DFT results

| crystal | symmetry | theory | result |
|---|---|---|---|
| SrCaSi | No. 62 | r2SCAN | electronic permittivity by r2SCAN 12.18 |
| SrPbI4 | No. 26 | r2SCAN+rVV10 | calculated band gap 2.8 eV |
| AcAuHg | No. 187 | PBE | density 12.40 g/cm³; energy above competing phases -7 meV/atom; cohesive energy 2.98 eV/atom; states at Fermi level 0.58 per eV per atom |
| Ca(ClO2)2 (calcium chlorite) | No. 2 | r2SCAN+rVV10 | net magnetic moment 0.0 μB per atom |